Computed values

Y<sub>2</sub>ScAlO<sub>6</sub> (yttrium scandium aluminum oxide) (space group No. 187) by PBEsol → hole effective mass (harmonic mean over directions) 1.397 m0, isotropic shear modulus μ (Hill approximation) 76.83 GPa, Hill-averaged Young's modulus 200.5 GPa, elastic stiffness c11 259.8 GPa, elastic stiffness c12 131.9 GPa
SrPbHfTiO<sub>6</sub> (space group No. 82) by r²SCAN (remark: doubtful) → hole effective mass (harmonic mean over directions) 1.227 m0
WMoS3Se (space group Pm), sheet, 3 layers by LDA → hole effective mass (harmonic mean over directions) 0.913 m0
Lu2AlGaO6 (space group Cm) by PBE (remark: doubtful) → hole effective mass (harmonic mean over directions) 1.290 m0
24H-CdI<sub>2</sub> (space group No. 156), isolated sheet, 3-layer slab by optB88-vdW → hole effective mass (harmonic mean over directions) 0.643 m0
Cd4SnSiO8 (space group P2/m) by PBEsol (remark: doubtful) → hole effective mass (harmonic mean over directions) 5.046 m0
2H-AgInO2 (space group P63/mmc) by PBEsol (remark: doubtful: the gap is so narrow that the bands may be inverted) → hole effective mass (harmonic mean over directions) 1.175 m0
ScAl<sub>2</sub>GaO<sub>6</sub> (scandium aluminum gallium oxide) (space group No. 146) by PBEsol (remark: doubtful) → hole effective mass (harmonic mean over directions) 1.074 m0
Ca<sub>6</sub>N<sub>2</sub>AsP (space group No. 31) by PBEsol → hole effective mass (harmonic mean over directions) 0.338 m0, energy relative to the composition-weighted average of Ca<sub>3</sub>NAs and Ca<sub>3</sub>NP in their Pnma forms 2.144 meV atom⁻¹
Sn<sub>2</sub>BiSb<sub>3</sub>Te<sub>8</sub> (space group No. 8), isolated sheet, 2-layer slab by rev-vdW-DF2 → hole effective mass (harmonic mean over directions) 0.367 m0
MgCdZnO3 (space group Cm) by r²SCAN → hole effective mass (harmonic mean over directions) 0.806 m0
SnSi<sub>2</sub>GeO<sub>8</sub> (space group No. 1) by r²SCAN+D3(BJ) (remark: doubtful) → hole effective mass (harmonic mean over directions) 3.284 m0
GeSb<sub>2</sub>Se<sub>4</sub> (space group No. 160) by rev-vdW-DF2 (remark: doubtful: the gap is so narrow that the bands may be inverted) → hole effective mass (harmonic mean over directions) 0.165 m0
WMoTe4 (space group Pmma), sheet, 2 layers by rSCAN → hole effective mass (harmonic mean over directions) 0.531 m0
SrMgAlTaO<sub>6</sub> (space group No. 216) by PBE (remark: doubtful) → hole effective mass (harmonic mean over directions) 1.303 m0
delta-GaSe, isolated sheet, 2-layer slab by r²SCAN+D3(BJ)-ATM → hole effective mass (harmonic mean over directions) 2.287 m0
BiSbSeTe<sub>2</sub> (space group No. 160) by r²SCAN+rVV10 → hole effective mass (harmonic mean over directions) 0.074 m0
Al<sub>6</sub>P<sub>2</sub>NAs<sub>3</sub> (space group No. 157) by r²SCAN → hole effective mass (harmonic mean over directions) 0.349 m0, energy relative to the composition-weighted average of Al<sub>2</sub>PAs and Al<sub>2</sub>NAs in their P3m1 forms -39.59 meV atom⁻¹
fergusonite YNbO4 (space group C2/c) by PBEsol → hole effective mass (harmonic mean over directions) 1.792 m0
Hg2Rb3KO4 (space group Amm2) by PBE (remark: doubtful) → hole effective mass (harmonic mean over directions) 2.607 m0
YScGeSiO7 (space group #1) by r²SCAN (remark: doubtful) → hole effective mass (harmonic mean over directions) 2.295 m0
Tl<sub>3</sub>VSe<sub>3</sub>S (space group No. 160) by PBEsol → hole effective mass (harmonic mean over directions) 0.704 m0, energy relative to the composition-weighted average of Tl<sub>3</sub>VSe<sub>4</sub> and Tl<sub>3</sub>VS<sub>4</sub> in their I-43m forms -1.394 meV atom⁻¹
SiGeC<sub>2</sub>O<sub>8</sub> (space group No. 1) by PBEsol (remark: doubtful) → hole effective mass (harmonic mean over directions) 4.450 m0
Li2TaNbO6 (space group Fm-3m) by PBE (remark: doubtful) → hole effective mass (harmonic mean over directions) 1.625 m0